Task: estimate the r2SCAN+SOC result for Al-site Ga (3-fold site) in Ba<sub>3</sub>Al<sub>5</sub> (No. 194) (1 in every 20 substituted).
Answer: density of states N(E) averaged over approximately E<sub>F</sub> ± 0.4 eV 0.424 states/eV per atom

Q: What does SG4 give for a neutral Ru interstitial in La2RuSi (R3m) (28-atom cell) (remark: doubtful: the average over energy may be far from the value at the Fermi level itself, and can even change the other way)?
A: The density of states N(E) averaged over approximately E<sub>F</sub> ± 0.4 eV is 1.000 states/eV per atom.